When LaHo3N4 (space group Pm-3m, #221) is calculated with SevenNet-l3i5 (machine-learned potential), the lowest optical phonon at the zone centre (negative if imaginary) is 78.03 cm⁻¹.

When NbCrGe (space group P3m1, #156) is calculated with SevenNet-l3i5 (machine-learned potential) (remark: doubtful: it relaxed to a cell whose proportions differ from the given one's by over 8%), the lowest optical phonon at the zone centre (negative if imaginary) is 71.27 cm⁻¹.

We ran SevenNet-0 (machine-learned potential) on Ni3Si5Sb (space group P3m1, #156) and found that its lowest optical phonon at the zone centre (negative if imaginary) is 38.78 cm⁻¹.

We ran SevenNet-0 (machine-learned potential) on CdSnO3 (space group Cm) and found that its lowest optical phonon at the zone centre (negative if imaginary) is 41.39 cm⁻¹.

When HgZnS2 (space group P3m1, #156) (-1.6% axial strain in the [0001] direction) is calculated with PET-MAD-S 1.6 (machine-learned potential), the lowest optical phonon at the zone centre (negative if imaginary) is 37.87 cm⁻¹.

When rock-salt ZnO (space group Fm-3m) (-0.5% biaxial strain in the (001) plane) is calculated with rigid-ion Morse (force field), the lowest optical phonon at the zone centre (negative if imaginary) is 315.2 cm⁻¹.

When TaNb6C7 (space group R-3m, #166) is calculated with PET-MAD-S 1.6 (machine-learned potential), the lowest optical phonon at the zone centre (negative if imaginary) is 62.23 cm⁻¹.

We ran MACE-MPA-0 (machine-learned potential) on ZnSiN2 (zinc silicon nitride) (space group P3m1, #156) and found that its lowest optical phonon at the zone centre (negative if imaginary) is 162.0 cm⁻¹.

When MnZnS2 (space group P-3m1, #164) is calculated with optB88-vdW (remark: not the ground state), the lowest optical phonon at the zone centre (negative if imaginary) is 86.60 cm⁻¹.

We ran PET-MAD-S 1.6 (machine-learned potential) on CdZnS2 (space group P3m1, #156) and found that its lowest optical phonon at the zone centre (negative if imaginary) is 52.04 cm⁻¹.

When Hg3Bi2 (space group Pn-3m, #224) is calculated with SevenNet-0 (machine-learned potential), the lowest optical phonon at the zone centre (negative if imaginary) is -44.36 cm⁻¹.

We ran MACE-MPA-0 (machine-learned potential) on HoOs2Ge2 (space group I4/mmm, #139) and found that its lowest optical phonon at the zone centre (negative if imaginary) is 65.53 cm⁻¹.

We ran SevenNet-l3i5+D3(BJ) (machine-learned potential) on SrZn3O4 (space group R-3m, #166) and found that its lowest optical phonon at the zone centre (negative if imaginary) is 75.61 cm⁻¹.

When CaHgSnSe3 (space group P-6, #174) is calculated with GGA-PBE, the lowest optical phonon at the zone centre (negative if imaginary) is 25.31 cm⁻¹.

We ran MACE-MPA-0+D3(BJ) (machine-learned potential) on CdZnAl4O8 (space group F-43m, #216) and found that its lowest optical phonon at the zone centre (negative if imaginary) is 156.3 cm⁻¹.

When hcp aluminum (biaxially strained by -1% in the (0001) plane) is calculated with r2SCAN meta-GGA, the lowest optical phonon at the zone centre (negative if imaginary) is 158.7 cm⁻¹.

When a sheet of SnSeTe is calculated with r2SCAN meta-GGA, the lowest optical phonon at the zone centre (negative if imaginary) is 86.69 cm⁻¹.

When trigonal BaSi2 (space group P-3m1) (+3% shear strain between [11-20] and [0001]) is calculated with PBE+D3, the lowest optical phonon at the zone centre (negative if imaginary) is 126.8 cm⁻¹.

We ran PET-OMat-S (machine-learned potential) on CrTiCN (space group P4/mmm, #123) (remark: not the ground state) and found that its lowest optical phonon at the zone centre (negative if imaginary) is -82.75 cm⁻¹.

We ran GGA-PBEsol on Li2MgZrO4 (space group I-4m2, #119) and found that its lowest optical phonon at the zone centre (negative if imaginary) is -64.85 cm⁻¹, its mean electronic relative permittivity is 4.038, its long-wavelength refractive index (mean over directions) is 2.010 and its birefringence (extraordinary less ordinary index) is 0.029.

When HfNbIr2O8 (space group C2/m, #12) is calculated with SevenNet-0 (machine-learned potential), the lowest optical phonon at the zone centre (negative if imaginary) is 60.67 cm⁻¹.

When RhCoAl2 (space group P4/mmm, #123) (+0.75% axial strain in the [100] direction) is calculated with GGA-PBE, the lowest optical phonon at the zone centre (negative if imaginary) is 158.0 cm⁻¹.

We ran SevenNet-0 (machine-learned potential) on MgSiO3 (space group Cm) (remark: doubtful: it relaxed to a cell whose proportions differ from the given one's by over 8%) and found that its lowest optical phonon at the zone centre (negative if imaginary) is 63.85 cm⁻¹.

When gray selenium (Se) (biaxially strained by -1.2% in the (0001) plane) is calculated with PBE+D3(BJ), the lowest optical phonon at the zone centre (negative if imaginary) is 128.3 cm⁻¹.